Q: What does r²SCAN give for YAuIn (P63/mmc, #194)?
A: The states at the Fermi level per eV per atom of its element (Y 4d) is 0.67, the states at the Fermi level per eV per atom of its element (Au 5d) is 0.088, the states at the Fermi level per eV per atom of its element (In 5s) is 0.057 and the states at the Fermi level per eV per atom of its element (In 5p) is 0.38.

Task: estimate the r²SCAN result for Ru3Ir (Pmm2).
Answer: states at the Fermi level per eV per atom of its element (Ru 4d) 0.79 and states at the Fermi level per eV per atom of its element (Ir 5d) 0.57

Task: estimate the r²SCAN result for BaNiZnGa2 (P4/mmm, #123).
Answer: states at the Fermi level per eV per atom of its element (Ba 5d) 0.53, states at the Fermi level per eV per atom of its element (Ni 3d) 0.39, states at the Fermi level per eV per atom of its element (Zn 3d) 0.005, states at the Fermi level per eV per atom of its element (Ga 4s) 0.020 and states at the Fermi level per eV per atom of its element (Ga 4p) 0.34

Q: What does r²SCAN give for InGaSn6 (P4/mmm, #123)?
A: The states at the Fermi level per eV per atom of its element (In 5s) is 0.17, the states at the Fermi level per eV per atom of its element (In 5p) is 0.24, the states at the Fermi level per eV per atom of its element (Ga 4s) is 0.11, the states at the Fermi level per eV per atom of its element (Ga 4p) is 0.28, the states at the Fermi level per eV per atom of its element (Sn 5s) is 0.087 and the states at the Fermi level per eV per atom of its element (Sn 5p) is 0.42.

Q: What does r²SCAN give for V3FeAs4 (Pm, #6)?
A: The states at the Fermi level per eV per atom of its element (V 3d) is 0.53, the states at the Fermi level per eV per atom of its element (Fe 3d) is 0.52, the states at the Fermi level per eV per atom of its element (As 4s) is 0.009 and the states at the Fermi level per eV per atom of its element (As 4p) is 0.11.

Q: What does r²SCAN give for Sc4As3 (I-43d, #220)?
A: The states at the Fermi level per eV per atom of its element (Sc 3d) is 0.98, the states at the Fermi level per eV per atom of its element (As 4s) is 0.005 and the states at the Fermi level per eV per atom of its element (As 4p) is 0.060.

Q: What does r²SCAN give for HfRh2Al5 (I4/mmm, #139)?
A: The states at the Fermi level per eV per atom of its element (Hf 5d) is 1.13, the states at the Fermi level per eV per atom of its element (Rh 4d) is 0.71 and the states at the Fermi level per eV per atom of its element (Al 3p) is 0.21.

Q: What does r²SCAN give for Y3MgO (Pm-3m, #221)?
A: The states at the Fermi level per eV per atom of its element (Y 4d) is 0.71 and the states at the Fermi level per eV per atom of its element (O 2p) is 0.021.

Q: What does r²SCAN give for Ta4FeCu (P4/mcc, #124)?
A: The states at the Fermi level per eV per atom of its element (Ta 5d) is 0.79, the states at the Fermi level per eV per atom of its element (Fe 3d) is 0.53 and the states at the Fermi level per eV per atom of its element (Cu 3d) is 0.16.

Q: What does r²SCAN give for Ni2IrGe (P4/mmm, #123)?
A: The states at the Fermi level per eV per atom of its element (Ni 3d) is 0.47, the states at the Fermi level per eV per atom of its element (Ir 5d) is 0.51, the states at the Fermi level per eV per atom of its element (Ge 4s) is 0.062 and the states at the Fermi level per eV per atom of its element (Ge 4p) is 0.067.

Task: estimate the r²SCAN result for Sc5AgIn4 (P4/mmm, #123).
Answer: states at the Fermi level per eV per atom of its element (Sc 3d) 0.92, states at the Fermi level per eV per atom of its element (Ag 4d) 0.083, states at the Fermi level per eV per atom of its element (In 5s) 0.022 and states at the Fermi level per eV per atom of its element (In 5p) 0.18

Q: What does r²SCAN give for LuRh4B4 (I41/acd, #142)?
A: The states at the Fermi level per eV per atom of its element (Lu 5d) is 0.40, the states at the Fermi level per eV per atom of its element (Lu 4f) is 0.003, the states at the Fermi level per eV per atom of its element (Rh 4d) is 0.71 and the states at the Fermi level per eV per atom of its element (B 2p) is 0.29.

Task: estimate the r²SCAN result for CaLaCuGa (F-43m).
Answer: states at the Fermi level per eV per atom of its element (Ca 3d) 0.38, states at the Fermi level per eV per atom of its element (La 5d) 0.73, states at the Fermi level per eV per atom of its element (La 4f) 0.14, states at the Fermi level per eV per atom of its element (Cu 3d) 0.15, states at the Fermi level per eV per atom of its element (Ga 4s) 0.028 and states at the Fermi level per eV per atom of its element (Ga 4p) 1.19

Task: estimate the r²SCAN+rVV10 result for Y4PI5 (C2/m, #12).
Answer: states at the Fermi level per eV per atom of its element (Y 4d) 0.60, states at the Fermi level per eV per atom of its element (P 3p) 0.025 and states at the Fermi level per eV per atom of its element (I 5p) 0.041

Task: estimate the r²SCAN result for Sr3IrGa3 (C2/m).
Answer: states at the Fermi level per eV per atom of its element (Sr 4d) 0.55, states at the Fermi level per eV per atom of its element (Ir 5d) 0.64, states at the Fermi level per eV per atom of its element (Ga 4s) 0.031 and states at the Fermi level per eV per atom of its element (Ga 4p) 0.92

Q: What does r²SCAN give for Zr2Pd3Au3 (R32, #155)?
A: The states at the Fermi level per eV per atom of its element (Zr 4d) is 0.73, the states at the Fermi level per eV per atom of its element (Pd 4d) is 0.15 and the states at the Fermi level per eV per atom of its element (Au 5d) is 0.062.